Calculated properties

Hg8Se3STe4 (C2) was studied in hybrid DFT (HSE06) (remark: doubtful: it includes the strain energy of another functional's geometry), where its E_mix (ref. Hg₂SeTe and Hg₂STe, both I4̄2d) equals 1.118 meV atom⁻¹.
Within DFT (LDA), Hg4SeSTe2 (C2) is found to have an E_mix (ref. Hg₂SeTe and Hg₂STe, both I4̄2d) of 0.341 meV atom⁻¹.